Calculated properties

C2/m NbAs2(001) on C2221 Y3TaO7(110) by r2SCAN+rVV10 (remark: this method failed a lab check: work of separation) => work of separation per unit area 1.80 J/m²
F-43m CdS(100) on I-42d CdSnAs2(100), fit 3 by r2SCAN+rVV10 => work of separation per unit interface area 1.29 J/m², closest atomic contact across the interface 2.54 Å, interfacial dipole 0.22 eV